DFT results

Crystal	Symmetry	Functional	Remark	Energy of formation [eV per atom]
Sr₂HfNbO₆	P4/mmm	r²SCAN+rVV10	doubtful: it includes the strain energy of another functional's geometry	-3.47